First-principles data

Compound, Space group, Case, Method, Remark, Result
TiW, "Cmmm, #65", (001) plane strained biaxially by +1%, PET-OMat-S (machine-learned potential), -, energy relative to the unstrained structure 2.103 meV per atom; average in-plane stress (tensile positive) 2.077 GPa
2H-Ag, -, (0001) plane strained biaxially by -3.6%, PET-OMAD-S (machine-learned potential), without LO-TO splitting, highest-frequency Γ mode without LO–TO splitting 173 cm⁻¹